{"formula": "Ag2InGaS4", "sg": "No. 82", "xc": "DFT-r2SCAN", "heat of formation [eV atom⁻¹]": -0.6}
{"formula": "Nb3Au2", "sg": "I4/mmm", "xc": "DFT-r2SCAN", "heat of formation [eV atom⁻¹]": -0.2}
{"formula": "molybdenum dinitride", "sg": "No. 227", "xc": "DFT-r2SCAN", "heat of formation [eV atom⁻¹]": -0.1}
{"formula": "Ag2HgSiO4", "sg": "No. 31", "xc": "DFT-r2SCAN", "heat of formation [eV atom⁻¹]": -1.2}
{"formula": "24R-carborundum", "experiment": "SiC (β, cubic, F-43m): formation enthalpy -65.3 kJ/mol, or -0.338 eV/atom (298 K)", "xc": "r²SCAN+rVV10", "heat of formation [eV atom⁻¹]": -0.3}
{"formula": "YRuSi2", "sg": "No. 11", "xc": "DFT-PBEsol", "heat of formation [eV atom⁻¹]": -0.9}
{"formula": "Ti3GeO8", "sg": "Cmmm", "xc": "HSEsol", "heat of formation [eV atom⁻¹]": -2.9}
{"formula": "Sr7Pd4", "sg": "C2/m", "xc": "DFT-r2SCAN", "heat of formation [eV atom⁻¹]": -0.4}